Crystal, Symmetry, Method, Shear modulus of elasticity [GPa], Modulus of elasticity in tension [GPa], Poisson's ratio ν, D_calc [g/cm^3], Bulk modulus (K) [GPa], A_U
tetragonal Ti3Mn, P4/mmm, r²SCAN, 47.9, 128, 0.34, 5.40, 129, 1.0
SrIrAs2, Cmcm, r²SCAN, 34.0, 90.7, 0.33, 8.33, 90.3, 0.34